[HSE06 hybrid DFT] triclinic C14H16O3S (space group P-1): calculated band gap = 4.36 eV
[r2SCAN meta-GGA] hexagonal La3Mg3AuIn2 (space group P-62m): calculated band gap = 0.00 eV
[r2SCAN+rVV10] tetragonal Hg2AuInS4 (space group I-42m): calculated band gap = 0.00 eV
[HSE06 hybrid DFT] monoclinic Na2Pb2USe6 (space group C2/m): calculated band gap = 1.64 eV
[HSE06 hybrid DFT] cubic FrLa3F10 (space group Fm-3m): calculated band gap = 8.91 eV
[r2SCAN meta-GGA] orthorhombic Nb2Ru3Sn (space group Cmmm): calculated band gap = 0.00 eV
[HSE06 hybrid DFT] 4H-BaRuO3: calculated band gap = 0.53 eV
[HSE06 hybrid DFT] DyPtF7 (space group P21/c) (remark: 4f levels left out): calculated band gap = 4.63 eV
[HSE06 hybrid DFT] orthorhombic La2CrO5 (space group Pnma): calculated band gap = 3.18 eV
[HSE06 hybrid DFT] Ca5VO6 (space group C2/m): calculated band gap = 3.22 eV
[r2SCAN+rVV10] MgTi3S6 (space group P-3m1): calculated band gap = 0.00 eV
[HSE06 hybrid DFT] orthorhombic TcO2F (space group Imma): calculated band gap = 0.00 eV
[r2SCAN meta-GGA] orthorhombic ordered Sr0.5Ca0.5Ir (space group Amm2): calculated band gap = 0.00 eV
[HSE06 hybrid DFT] triclinic CsLi2OsBr8 (space group P-1): calculated band gap = 1.31 eV
[HSE06 hybrid DFT] orthorhombic AuSbSe (space group Pca21): calculated band gap = 0.61 eV
[HSE06 hybrid DFT] KTlCu2Cl4 (space group I222): calculated band gap = 3.92 eV